SrAuGa [P-6m2]; r²SCAN; real permittivity ε′ at 633 nm: -8.8; imaginary part of the dielectric function at 633 nm: 14
CaMg6In6 [Immm]; r²SCAN; real permittivity ε′ at 633 nm: -23; imaginary part of the dielectric function at 633 nm: 29
La2Ni4CuB4 [C2/m]; r²SCAN; real permittivity ε′ at 633 nm: 2.9; imaginary part of the dielectric function at 633 nm: 20
Pd2Pt5B2 [P-1]; r²SCAN; real permittivity ε′ at 633 nm: -9.4; imaginary part of the dielectric function at 633 nm: 17
TmRu2Ge2 [I4/mmm]; r²SCAN; real permittivity ε′ at 633 nm: 5.6; imaginary part of the dielectric function at 633 nm: 16
V2Cr3Ge [P63/mmc]; r²SCAN; real permittivity ε′ at 633 nm: 3.0; imaginary part of the dielectric function at 633 nm: 33
Zr2Ni6Si [C2/m]; r²SCAN; real permittivity ε′ at 633 nm: -5.3; imaginary part of the dielectric function at 633 nm: 20
CaYGa [Cmcm]; r²SCAN; real permittivity ε′ at 633 nm: -0.28; imaginary part of the dielectric function at 633 nm: 12
La3MoC3 [Cmcm]; r²SCAN; real permittivity ε′ at 633 nm: 9.2; imaginary part of the dielectric function at 633 nm: 14
Y5Rh2Sn [I4/mcm]; r²SCAN; real permittivity ε′ at 633 nm: -1.3; imaginary part of the dielectric function at 633 nm: 18
Ca6Ag5In [Cmmm]; r²SCAN; real permittivity ε′ at 633 nm: -7.0; imaginary part of the dielectric function at 633 nm: 6.2
Ag2CuAlTe4 [I-4]; r2SCAN+rVV10; real permittivity ε′ at 633 nm: 0.67; imaginary part of the dielectric function at 633 nm: 1.0
TaW2 [Fmmm]; r²SCAN; real permittivity ε′ at 633 nm: -3.2; imaginary part of the dielectric function at 633 nm: 23
YMo6Te8 [R-3]; r2SCAN+rVV10; real permittivity ε′ at 633 nm: 17; imaginary part of the dielectric function at 633 nm: 12
Ag3In [C2/m]; r²SCAN; real permittivity ε′ at 633 nm: -18; imaginary part of the dielectric function at 633 nm: 14
MgNi2Cu3 [P6/mmm]; r²SCAN; real permittivity ε′ at 633 nm: -4.7; imaginary part of the dielectric function at 633 nm: 14
LaMn2Ir3 [P6/mmm]; r²SCAN; real permittivity ε′ at 633 nm: -6.8; imaginary part of the dielectric function at 633 nm: 28
FeNi4Rh4 [I4/mmm]; r²SCAN; real permittivity ε′ at 633 nm: -17; imaginary part of the dielectric function at 633 nm: 30
V2MnFe [Fm-3m]; r²SCAN; real permittivity ε′ at 633 nm: 3.7; imaginary part of the dielectric function at 633 nm: 20
Mg7Au2Sn [I4/mmm]; r²SCAN; real permittivity ε′ at 633 nm: -2.4; imaginary part of the dielectric function at 633 nm: 26
ordered Ba0.5Ca0.5Mg5 [Pmmm]; r²SCAN; real permittivity ε′ at 633 nm: -18; imaginary part of the dielectric function at 633 nm: 16
TaWB2 [Pmc21]; r²SCAN; real permittivity ε′ at 633 nm: -3.2; imaginary part of the dielectric function at 633 nm: 16
Sc2Ni2Al [C2/c]; r²SCAN; real permittivity ε′ at 633 nm: -3.2; imaginary part of the dielectric function at 633 nm: 17
Ni2SbTe [P-6m2]; r²SCAN; real permittivity ε′ at 633 nm: -7.4; imaginary part of the dielectric function at 633 nm: 15